First-principles data

With AMSET without the carriers' screening of phonons (r²SCAN's bands fitted to HSE06's, with spin-orbit coupling), we obtain for AgCuZnSiTe$_4$ (I-4, #82) a relative contribution of polar optical phonons to hole scattering in the pure crystal at 600 K of 93 %, a best-to-worst-axis S²σ ratio at 600 K from AMSET, at the hole concentration that maximises the best-axis S²σ of 1.1, a doping-optimised p-type AMSET power factor along the most favourable axis at 600 K of 22.4 μW/(cm K²), an electrical conductivity σ computed with AMSET for 10¹⁹ cm⁻³ hole doping at 600 K of 104 S/cm and a μ$_h$ (p = 10¹⁹ cm⁻³, 600 K, AMSET) of 65 cm²/Vs.

With r²SCANh, we obtain for BaTa$_6$O$_{16}$ (Amm2, #38) a volume of 13 Å³/atom.